Al3Ti (I4/mmm), Al vacancy, the 2b Al site, D022 structure / r²SCAN + defect scattering theory (remark: not checked against measurements) / isotropic average of the dilute-limit defect resistivity per at.%: 15.1 μΩ cm per at.% / Δρ$_0$,a/c in the dilute limit: 8.78 μΩ cm per at.% / residual resistivity increase per at.% of defects along [001], dilute limit: 27.7 μΩ cm per at.%